Computed values

crystal; symmetry; system; theory; remark; result
MgY2CoC; P4/mmm; palladium-on-cobalt substitution, sublattice concentration 1/6; optPBE-vdW; -; density of states within about 0.4 eV of the Fermi level 0.632 states/eV per atom
Mg6RhAg2; P-3m1; (10-10) surface, 8.0 Å film; r²SCAN; doubtful; density of states within about 0.2 eV of the Fermi level 0.456 states/eV per atom
Na2AgCl3; Immm; (010) surface, 11.1 Å film; HSE06; -; surface energy 0.14 J/m2
EuFe2Si2; I4/mmm; (101) surface, 10.9 Å thick layer; HSE06; -; "density of states within about 0.2 eV of the Fermi level 0.302 states/eV per atom; spin polarisation near the Fermi level 32.35 %; largest spin moment on one atom 6.796 μB"
TiTaWAl; F-43m; -; HSE06; -; density of states within about 0.4 eV of the Fermi level 0.366 states/eV per atom
TiNbTa4Ni2Al16; Fmm2; -; SOGGA; doubtful: it includes the strain energy of another functional's geometry; energy of mixing from TiTa2NiAl8 and NbTa2NiAl8 in the Fmmm structure 0.803 meV/atom
Ga2Al2PAs3; Pmm2; -; r²SCAN; -; energy of formation -0.56 eV/atom
HfSnO4; Pmmm; neutral missing hafnium atom (site 2 of 2), 24 atoms per supercell, pure elements as reference; r²SCAN; doubtful: it includes the strain energy of another functional's geometry; defect formation energy 19.11 eV